Computed values

Crystal; Symmetry; Case; Functional; Remark; Result
ZnAl₂SeTe₃; P1, No. 1; -; r2SCAN+SOC; -; hole mass (harmonic mean over directions) 0.344 m_e
LaYTl₂S₄; P2/m, No. 10; -; r2SCAN; -; mean distance from S to its 6 nearest neighbours 3.051 Å
Fr₃Cs₃H₂F₄; C2/m, No. 12; -; PET-MAD-S 1.6 (machine-learned potential); -; volume 29.9 Å³/atom
chalcopyrite BeSiN₂; -; -; B1WC; -; theoretical smallest direct gap 4.763 eV
Ba₂AgSi; R3m, No. 160; -; PBEsol; -; energy of formation -0.33 eV/atom
Ti₄AuGaC₂; P6̄m2, No. 187; -; PBEsol; -; "elastic constant C44 78.70 GPa; Poisson's ratio (Hill average) 0.269; longitudinal speed of sound in a polycrystal 6.135 km/s; transverse speed of sound in a polycrystal 3.447 km/s; elastic Debye temperature 480.6 K"
CaO₂; Pna2₁, No. 33; -; r2SCAN; -; static permittivity 8.8
Zr₆ZnAg; Pm3̄, No. 200; -; MACE-MPA-0 (machine-learned potential); -; energy of formation -0.07 eV/atom
RbKSe; P4/nmm, No. 129; -; TASK; -; theoretical band gap 4.49 eV
LaPO₃; R3m, No. 160; -; AM05; -; theoretical smallest direct gap 3.302 eV
RhPtAl₂; Cmmm, No. 65; -; r2SCAN+SOC; -; "density of states within about 0.2 eV of the Fermi level 0.287 states/eV per atom; mean Fermi velocity 7.730 10⁵ m/s"
Hf₃NbCN₃; P4/mmm, No. 123; -; PBEsol; -; "elastic constant C33 616.8 GPa; elastic constant C44 133.6 GPa; Poisson's ratio (Hill average) 0.240; longitudinal speed of sound in a polycrystal 6.488 km/s; transverse speed of sound in a polycrystal 3.794 km/s; elastic Debye temperature 557.4 K"
ZnAs₂Te; R3m, No. 160; -; rev-vdW-DF2; without LO-TO splitting; top optical phonon 249 cm-1
Co2NiSi3P6; C2; -2.4% biaxial strain in the (010) plane; PBEsol; -; volume 16.1 Å³/atom
WNbCN; Pmma, No. 51; -; PBEsol; -; density of states within about 0.2 eV of the Fermi level 0.244 states/eV per atom
KFeI₄; P4̄, No. 81; -; PBEsol+U; -; theoretical band gap 1.35 eV